Simulation summary

We ran DFT-LDA on a neutral Si vacancy (site 4 of 6) in Si6C5Ge [P1] (24-atom cell) and found that its density of states N(E) averaged over approximately E_F ± 0.4 eV is 0.152 states/eV per atom.

When a neutral Al antisite on the Ge site (Al_Ge) in SrAlGe [No. 187] (24-atom host supercell) is calculated with DFT-LDA, the density of states N(E) averaged over approximately E_F ± 0.4 eV is 0.398 states/eV per atom.

We ran DFT (PBEsol) on P substituting for Te (P_Te) in moncheite (PtTe2) (1 out of 18) and found that its density of states N(E) averaged over approximately E_F ± 0.4 eV is 0.353 states/eV per atom.

We ran optB88-vdW on Al3In3S7 [No. 6] and found that its density of states N(E) averaged over approximately E_F ± 0.4 eV is 0.141 states/eV per atom.

When GeSi7 [No. 146] is calculated with DFT-LDA, the density of states N(E) averaged over approximately E_F ± 0.4 eV is 0.134 states/eV per atom.

We ran r2SCAN+rVV10 on Au substituting for Ag (Au_Ag) in Na3AgIn2 [No. 227] (1 out of 4) and found that its density of states N(E) averaged over approximately E_F ± 0.4 eV is 0.331 states/eV per atom.

We ran rev-vdW-DF2 on a neutral Se vacancy (next to 3 Ta) in TaMoSe4 [P-6m2] (24-atom cell) and found that its density of states N(E) averaged over approximately E_F ± 0.4 eV is 0.230 states/eV per atom.

When a neutral Ni antisite on the Pd site (Ni_Pd) in FePdNi2 [No. 123] (32-atom host supercell) is calculated with r2SCAN meta-GGA, the density of states N(E) averaged over approximately E_F ± 0.4 eV is 0.662 states/eV per atom, the spin polarization near the Fermi level is -60.17 %, the total spin moment per cell is 41.05 μB and the largest on-site spin moment is 3.320 μB.

When C substituting for B (C_B) in ScRh3B [No. 221] (25% C doping) is calculated with DFT (PBEsol), the density of states N(E) averaged over approximately E_F ± 0.4 eV is 0.490 states/eV per atom.

When a neutral Zn-on-Zr antisite in Zr3Cu2Zn [Fd-3m] (24-atom cell) is calculated with DFT (PBEsol), the density of states N(E) averaged over approximately E_F ± 0.4 eV is 0.972 states/eV per atom.

When ZrPtS2Se2 [No. 156] is calculated with r2SCAN+D3(BJ), the density of states N(E) averaged over approximately E_F ± 0.4 eV is 0.074 states/eV per atom.

When Fe3Co2Pt [No. 123] is calculated with DFT (PBEsol), the density of states N(E) averaged over approximately E_F ± 0.4 eV is 0.987 states/eV per atom, the spin polarization near the Fermi level is -49.15 % and the largest on-site spin moment is 2.738 μB.

When S substituting for N (S_N) (site 2 of 4) in Ti4V3MoN4 [No. 25] (12.5% S doping) is calculated with AM05, the density of states N(E) averaged over approximately E_F ± 0.4 eV is 0.757 states/eV per atom.

When Ta2Nb2CuAgAl10 [I4/mmm] is calculated with WC, the density of states N(E) averaged over approximately E_F ± 0.4 eV is 0.556 states/eV per atom.

When Pd2Ni2SiGe3 [No. 6] (ε_biaxial = +3%, strain plane (001) in the ordered-cell basis) is calculated with DFT (PBE), the density of states N(E) averaged over approximately E_F ± 0.4 eV is 0.296 states/eV per atom.

When ullmannite NiSbS is calculated with DFT (PBE), the density of states N(E) averaged over approximately E_F ± 0.4 eV is 0.436 states/eV per atom.

We ran r2SCAN meta-GGA on In substituting for Mo (In_Mo) in WMoO2S2 [No. 187] (at a (0001) biaxial strain of -1% (ordered structure's axes), site fraction 1/4) (remark: doubtful) and found that its density of states N(E) averaged over approximately E_F ± 0.4 eV is 0.253 states/eV per atom.

When a neutral vacant Ni site (Va_Ni) in ZrNi4Zn [No. 216] (24-atom host supercell) is calculated with DFT (PBEsol), the density of states N(E) averaged over approximately E_F ± 0.4 eV is 0.698 states/eV per atom.

We ran r2SCAN meta-GGA on In substituting for As (In_As) in Sr2CuAsO6 [No. 225] (1 out of 4) (remark: doubtful) and found that its density of states N(E) averaged over approximately E_F ± 0.4 eV is 0.457 states/eV per atom.

When Hf2CSn MAX phase is calculated with TPSS (remark: doubtful), the density of states N(E) averaged over approximately E_F ± 0.4 eV is 0.314 states/eV per atom.

When IrPd2NiGe2 [P4/nmm] is calculated with LDA (VWN), the density of states N(E) averaged over approximately E_F ± 0.4 eV is 0.425 states/eV per atom.

When Pt6Si2Ge [No. 174] is calculated with r2SCAN meta-GGA, the density of states N(E) averaged over approximately E_F ± 0.4 eV is 0.192 states/eV per atom.

When Heusler MnCo2Ge is calculated with optB86b-vdW, the density of states N(E) averaged over approximately E_F ± 0.4 eV is 0.411 states/eV per atom, the spin polarization near the Fermi level is 54.62 % and the largest on-site spin moment is 2.973 μB. As measured, MnCo2Ge (Fm-3m) has an ordered moment of 3.61 μB (for Mn, spin moment, neutron scattering).

We ran r2SCAN+rVV10 on TaNbS4 [No. 187] (remark: doubtful) and found that its density of states N(E) averaged over approximately E_F ± 0.4 eV is 0.627 states/eV per atom.